Computed values

compound & space group & system & functional & remark & result \\
\hline
Hf$_5$In & P4/mmm & (110) face, 4.4 Å thin film & r2SCAN & - & average nearest-neighbor distance 2.978 Å; separation of the film's two opposite outermost atomic planes 2.398 Å; shortest interatomic distance d$_{min}$ 2.918 Å \\
FeIrCo$_4$ & Pmmm & (110) face, 8.2 Å thin film & PBEsol & not the ground state & average nearest-neighbor distance 2.439 Å; separation of the film's two opposite outermost atomic planes 6.259 Å; shortest interatomic distance d$_{min}$ 2.403 Å \\
TaNbMnB$_4$ & Imm2 & (010) face, 8.0 Å thin film & PBEsol & - & average nearest-neighbor distance 1.983 Å; separation of the film's two opposite outermost atomic planes 6.448 Å; shortest interatomic distance d$_{min}$ 1.747 Å \\
orthorhombic WMnGa₂O₈ & Cmmm, no. 65 & (010) face, 10.0 Å thick layer & r2SCAN & - & average nearest-neighbor distance 1.887 Å; separation of the film's two opposite outermost atomic planes 9.075 Å; shortest interatomic distance d$_{min}$ 1.799 Å \\
Ti5RhSb2 & I4/mcm & (101) surface, 6.9 Å film & r2SCAN & - & average nearest-neighbor distance 2.591 Å; separation of the film's two opposite outermost atomic planes 5.771 Å; shortest interatomic distance d$_{min}$ 2.346 Å \\
trimagnesium dinitride (Mg$_3$N$_2$) & R-3c & (11-20) face, 5.4 Å thin film & HSE06 & - & average nearest-neighbor distance 2.012 Å; separation of the film's two opposite outermost atomic planes 4.307 Å; shortest interatomic distance d$_{min}$ 1.934 Å \\
Sc$_3$NiAl$_5$ & P-62m & (10-10) face, 17.3 Å thin film & r2SCAN & - & average nearest-neighbor distance 2.621 Å; separation of the film's two opposite outermost atomic planes 15.98 Å; shortest interatomic distance d$_{min}$ 2.527 Å \\
Ir$_8$Co & I4/mmm & (100) face, 8.0 Å thin film & r2SCAN & - & average nearest-neighbor distance 2.588 Å; separation of the film's two opposite outermost atomic planes 6.583 Å; shortest interatomic distance d$_{min}$ 2.546 Å \\
HgSnSe & P3m1 & (11-20) face, 6.2 Å thin film & HSE06 & - & average nearest-neighbor distance 2.880 Å; separation of the film's two opposite outermost atomic planes 6.140 Å; shortest interatomic distance d$_{min}$ 2.662 Å \\
ScInZnSe3 & P21/m & (010) surface, 3.9 Å film & r2SCAN & - & average nearest-neighbor distance 2.530 Å; separation of the film's two opposite outermost atomic planes 2.954 Å; shortest interatomic distance d$_{min}$ 2.356 Å \\
ordered Hg$_{0.5}$Zn$_{0.5}$S & - & (100)-oriented film, thickness t ≈ 10 Å (ordered-cell indices), Se substitution at the outermost S sites & PBEsol & - & average nearest-neighbor distance 2.349 Å; out-of-plane distance between the outermost atoms 8.828 Å; nearest-neighbour distance from a substitution site to the rest of the slab 2.374 Å \\
Zn2SeTe & Cm & (010) surface, 6.2 Å film & HSE06 & - & average nearest-neighbor distance 2.471 Å; separation of the film's two opposite outermost atomic planes 4.654 Å; shortest interatomic distance d$_{min}$ 2.395 Å \\
hafnium triselenide (HfSe$_3$) & P2$_1$/m & two-dimensional (2D) nanosheet, 2 ML & HSE06+D3 & - & average nearest-neighbor distance 2.519 Å; out-of-plane distance between the outermost atoms 15.68 Å; average spacing between adjacent layers 9.540 Å \\
TaW$_4$Mo$_4$ & - & (100)-oriented film, thickness t ≈ 10 Å (ordered-cell indices), Cr substitution at the outermost Mo sites & PBEsol & - & average nearest-neighbor distance 2.640 Å; out-of-plane distance between the outermost atoms 7.546 Å; nearest-neighbour distance from a substitution site to the rest of the slab 2.621 Å \\
Zr2VCo3 & P63/mmc & (10-10) surface, 8.7 Å film & r2SCAN & - & average nearest-neighbor distance 2.476 Å; separation of the film's two opposite outermost atomic planes 7.299 Å; shortest interatomic distance d$_{min}$ 2.297 Å \\
Sr$_2$SnI$_6$ & C2/m & two-dimensional (2D) nanosheet, 2 ML & HSE06+D3 & - & average nearest-neighbor distance 3.238 Å; out-of-plane distance between the outermost atoms 10.78 Å; average spacing between adjacent layers 7.165 Å \\
Pb$_3$S$_2$Se & C2/c & (010) face, 6.3 Å thin film & r2SCAN & - & average nearest-neighbor distance 2.927 Å; separation of the film's two opposite outermost atomic planes 4.236 Å; shortest interatomic distance d$_{min}$ 2.903 Å \\
Nb$_3$N$_2$ & R-3c & (10-11) face, 4.3 Å thin film & r2SCAN & - & average nearest-neighbor distance 2.052 Å; separation of the film's two opposite outermost atomic planes 3.022 Å; shortest interatomic distance d$_{min}$ 2.000 Å \\
Gd2OS2 & P21/c & (110) surface, 10.6 Å film & PBEsol & - & average nearest-neighbor distance 2.385 Å; separation of the film's two opposite outermost atomic planes 9.860 Å; shortest interatomic distance d$_{min}$ 2.075 Å \\
nickel(III) fluoride (NiF$_3$) & R-3 & (11-20) face, 12.0 Å thin film & PBEsol & - & average nearest-neighbor distance 1.821 Å; separation of the film's two opposite outermost atomic planes 11.71 Å; shortest interatomic distance d$_{min}$ 1.719 Å \\
germanium(II) telluride (GeTe) & P2$_1$2$_1$2$_1$ & two-dimensional (2D) nanosheet, 2 ML & rev-vdW-DF2 & - & average nearest-neighbor distance 2.653 Å; out-of-plane distance between the outermost atoms 9.461 Å; average spacing between adjacent layers 5.893 Å \\
CsNaPtAs$_2$ & Cmcm & (100) face, 6.8 Å thin film & HSE06 & - & average nearest-neighbor distance 2.757 Å; separation of the film's two opposite outermost atomic planes 6.276 Å; shortest interatomic distance d$_{min}$ 2.441 Å \\
WNi$_2$ & P6/mmm & (10-10) face, 10.5 Å thin film & PBEsol & - & average nearest-neighbor distance 2.388 Å; separation of the film's two opposite outermost atomic planes 9.313 Å; shortest interatomic distance d$_{min}$ 2.307 Å \\
MgHfSn$_2$ & R-3m & (10-10) face, 8.6 Å thin film & r2SCAN & - & average nearest-neighbor distance 2.920 Å; separation of the film's two opposite outermost atomic planes 7.622 Å; shortest interatomic distance d$_{min}$ 2.807 Å \\